DFT results

r²SCAN + SOC gives Ba4Pt3O9 (P1) a valence spin splitting of 14 meV, a valence spin splitting coefficient α of 0.08 eV Å, a conduction spin splitting of 0.00 meV and a conduction spin splitting coefficient α of 0.09 eV Å. r²SCAN + SOC gives UO2(H2PO2)2·H2O (P21/c) a valence spin splitting of 0.00 meV, a valence spin splitting coefficient α of 0.00 eV Å, a conduction spin splitting of 0.00 meV and a conduction spin splitting coefficient α of 0.00 eV Å. r²SCAN + SOC predicts that lithium copper sulfide (Li3CuS2) (Ibam) has a valence spin splitting of 0.00 meV, a valence spin splitting coefficient α of 0.00 eV Å, a conduction spin splitting of 0.00 meV and a conduction spin splitting coefficient α of 0.00 eV Å. r²SCAN + SOC gives GaH2Br5 (P1) a valence spin splitting of 4 meV, a valence spin splitting coefficient α of 0.09 eV Å, a conduction spin splitting of 0.00 meV and a conduction spin splitting coefficient α of 0.06 eV Å.